Calculated properties

Formula  Symmetry  System  Theory  Remark  Result
IrRuV₆  Amm2, #38  -  DFT (r2SCAN)  -  iridium electric field gradient (Vzz) -5.92 ×10²¹ V/m²; electric field gradient asymmetry η at the iridium nucleus 0.50
Ni₅PdPt₆  Immm, #71  -  DFT (r2SCAN)  -  palladium electric field gradient (Vzz) -1.16 ×10²¹ V/m²; electric field gradient asymmetry η at the palladium nucleus 0.62; magnitude of e²qQ/h at the Pd site 18.5 MHz; highest Pd NQR frequency 5.21 MHz
BiTaO₄ (bismuth tantalate)  Pnna, #52  W substitutional on Ta, at the allowed chemical potentials that minimize its formation energy  r²SCAN with HSE06 band edges  further charges may be stable  formation energy in the +1 charge state with the Fermi level at the valence band maximum -2.89 eV; formation energy in the 0 charge state with the Fermi level at the valence band maximum 0.80 eV; formation energy in the -1 charge state with the Fermi level at the valence band maximum 4.54 eV
Cl₁₈LuNb₆  R3̄, #148  -  r²SCAN+rVV10  -  DOS effective mass md* of the conduction band 12 m₀; conduction band effective density of states Nc at 300 K 1e+21 cm⁻³; energy separation to the next conduction band of the same spin 0.75 eV; density of states effective mass of holes 9.7 m₀; hole effective density of states (Nv) at 300 K 7.6e+20 cm⁻³
Ba2Ag4AuZn3  P-4m2  -  DFT (r2SCAN)  -  gold electric field gradient (Vzz) 12.1 ×10²¹ V/m²; electric field gradient asymmetry η at the gold nucleus 0.00
CaNiAs  P63/mmc  -  DFT (r2SCAN)  -  Curie temp. 42 K; MFA critical temperature Tc 51 K; Weiss temperature θW 51 K
Sb₂Te₃ (antimony telluride)  C2/m, #12  hole carriers  HSE06 + spin-orbit coupling  -  highest power factor normalised by the relaxation time at 900 K 40 ×10¹⁰ W/(m K² s)
RhPdPt6  P4/mmm  -  r²SCAN + spin-orbit coupling  -  magnetocrystalline anisotropy K -2.58 MJ/m³; MCA energy -1.9 meV per magnetic atom
O₆PdSrW  P312, #149  -  DFT (r2SCAN)  -  u_rms,∥c(O, 298 K) 0.101 Å; u_rms of O perpendicular to c at 298 K 0.091 Å
CuFe₂Ga  I4/mmm, #139  -  r²SCAN + spin-orbit coupling  -  Fe orbital moment for magnetization along the c axis 0.046 μB; Ga orbital moment for magnetization along the c axis 0.000 μB; orbital moment per Fe atom (M ∥ a) 0.054 μB; orbital moment per Ga atom (M ∥ a) -0.002 μB
CLaMn₂ScSi₂  Cm, #8  -  DFT (r2SCAN)  -  Weiss temperature θW -574 K
orthorhombic GeAsSe (001)/cubic In₂O₃ (100) junction  -  -  r²SCAN+rVV10  -  ideal work of separation (W_sep) 0.37 J m⁻²; interface dipole -1.26 eV
cubic CeO₂ (110)/cubic SiC₂N₄ (110) junction  -  -  r²SCAN+rVV10  -  shortest nearest-neighbor distance across the interface 1.61 Å
NaMoO(PO4)  C2/c  -  r²SCAN+U shifted to the HSE06 gap  -  static refractive index n(0) 2.91; RI at 589 nm 1.32
FeGeSr  P4/nmm, #129  -  r²SCAN + spin-orbit coupling  -  m_orb(Fe) for M ∥ [1 1̄ 0] 0.064 μB; Fe orbital moment for magnetization along the c axis 0.066 μB
KBe2(BO3)F2  R-3c  at 300 K  DFT (r2SCAN)  -  frequency below which phonons contribute 50% of κL in 100 nm grains 275 cm^-1